DFT results

AsPTa (C2/m) | DFT-r2SCAN | net magnetization 0.00 μB per atom
Sc4Rh3Ir intermetallic (I4/mmm) | the Boltzmann equation for a metal (on r²SCAN's electron-phonon coupling, with PBEsol's spin-orbit correction) | electron MFP at 300 K (r²SCAN, incl. SOC correction if any) 36.2 nm | phonon contribution to the electrical resistivity at 300 K 6.89 μΩ-cm | ρ(300 K) for 8 nm × 8 nm wire (r2SCAN, SOC-corrected where applicable) 32.7 μΩ-cm | r2SCAN Drude scattering time τ of electrons at 300 K, including any SOC correction 55.7 fs | r2SCAN electrical resistivity anisotropy ratio (max/min, including any SOC correction) 1.07 | electrical resistivity due to phonon scattering at 300 K in the direction of highest conductivity (r²SCAN plus any spin-orbit coupling correction) 6.60 μΩ-cm
LiCuBe6Al intermetallic (I4_1md) | isotropic Eliashberg theory in r²SCAN | isotropic Eliashberg Tc (r2SCAN) 0.6 K
KS2Sb (C2/c), (102) face | r²SCAN+rVV10 | E_surf 0.28 J/m2
cobalt nickel zinc silicide CoNi4Zn2Si8 (C2/m) | DFT-PBEsol | logarithmic average phonon frequency ω_log 21.4 meV | clean-limit London penetration depth 43 nm | ξ0 (clean limit) 1349 nm | electron–phonon coupling constant times mean square phonon energy 337 meV²
GeO4Si (P2/c), temperature: 300, bands: hse06, carriers: electrons, doping: 19 | phonons at Γ and the response to a field (r²SCAN) | static dielectric constant used in AMSET 11.9 | effective energy of the polar optical phonons 94 meV
HfN16Sc6TaZr6 (R-3m) | r²SCAN, for the best-conducting or the mean polarisation (remark: above a zero of ε1 at 1.52 eV that is too damped to count) | energy of the lowest-lying plasmon mode for the most conducting or the mean polarization 14.15 eV
Be3SiAs2Se2 (Pmc21) | r²SCAN+rVV10 | atomic volume 18.0 A^3/atom
IMoS (F-43m) | DFT-r2SCAN | D_calc 5.90 g/cc | energy above the convex hull of competing phases -3 meV/atom | E_coh per atom 4.01 eV/atom
calcium aluminum nitride CaAl2N2 (P6_3/mmc) | DFT-r2SCAN | calculated Eg (direct) 1.94 eV
niobium selenide NbSe5 (Cmcm) | rev-vdW-DF2 | atomic volume 24.8 A^3/atom
N2Nb2O6TiZr (P-1) | DFT-r2SCAN | low-frequency dielectric constant 31.4
HfPtRuSnTeZr (Pmm2) | DFT-r2SCAN | D_calc 10.59 g/cc | energy above the convex hull of competing phases 116 meV/atom | E_coh per atom 5.80 eV/atom
hafnium zirconium oxide Hf3ZrO8 (I-42m) | r²SCAN, at 300 K with vibrations | r2SCAN volume at 300 K including vibrational effects 11.30 A^3/atom
CuIn2PS2 (I-4m2) | DFT-r2SCAN | bulk modulus B0 71 GPa
Cs2PbGe (R3) | DFT-r2SCAN | bulk modulus B0 11 GPa
delafossite copper scandium oxide (R-3m), temperature: 300 | DFT-HSE06 | lattice thermal cond. κ_latt ∥ c (T = 300 K, HSE06, Boltzmann eq.) 47.16 W/(m·K)
lithium chromium vanadium oxide Li2CrVO4 (P2/m) | derived from harmonic phonons (r²SCAN+U, with PBEsol+U's Born charges) | harmonic CV per unit volume at 298 K from r2SCAN with a Hubbard U correction 3.49 MJ/(m³·K)
lutetium scandium germanide Lu2Sc3Ge3 (P6_3/mcm) | DFT-PBEsol | formation energy per atom -0.83 eV/atom
cadmium peroxide (P4_2/mnm) | DFT-r2SCAN | atomic volume 12.9 A^3/atom
BaTlBi intermetallic (P3m1) | r²SCAN+rVV10 | formation energy per atom -0.76 eV/atom
barium magnesium cadmium arsenide Ba3Mg2Cd4As6 (I4/mmm) | HSE06+D3 | calculated Eg 0.69 eV
Sc2HfAu3 intermetallic (Cmmm), no spin | DFT-r2SCAN | formation energy per atom -0.71 eV/atom
Au3Ga intermetallic (Cmce) | DFT-r2SCAN | calculated Eg 0.00 eV
Sn(O2)2 (I41/amd) | r²SCAN+rVV10 | atomic volume 15.4 A^3/atom
Mg2Ga (Pnma) | DFT-r2SCAN | D_calc 3.31 g/cc | energy above the convex hull of competing phases 17 meV/atom | E_coh per atom 2.22 eV/atom | N(EF) 0.30 per eV per atom; vs experiment: Mg2Ga (P-62c): density 3.25 g/cm³ (single crystal, X-ray density)
F3O9TaW3 (R32) | r²SCAN, from the optical spectrum | ħω_p (Drude) 3.51 eV
pyrite-type NiS2 (Pa-3) | DFT-r2SCAN | modulus of rigidity (G) 70 GPa | elastic modulus (E) 168 GPa
sodium cobalt platinum oxide NaCoPtO4 (Pmmn), (010) face, no spin | DFT-r2SCAN (remark: may be polar) | E_surf 1.24 J/m2
lanthanum titanium nitride LaTiN2 (Pmmn), double counting: following, bands: r2scan, kelvin: 600, wavelength: 5000 | r²SCAN+DMFT at 600 K with no U on the anions | energy gap of the paramagnetic phase in the DMFT optical-response calculation 0.0 eV | reflectivity at 5000 nm (DMFT) 92 % | DMFT-calculated linear absorption coefficient for 5000 nm light 37.0 per μm | DMFT optical spectral weight below 0.5 eV relative to band theory 101 % | α_sol (flat surface, DMFT) 57 % | DMFT luminous transmittance of a 10 nm thick metallic film 59 %
yttrium zirconium tantalum nitride YZrTaN4 (Pnma), (121) face | DFT-PBEsol | E_surf 1.66 J/m2
CdCu2Ga2Hg3Mg2Te10 (C2), (101) face | DFT-r2SCAN | E_surf 0.27 J/m2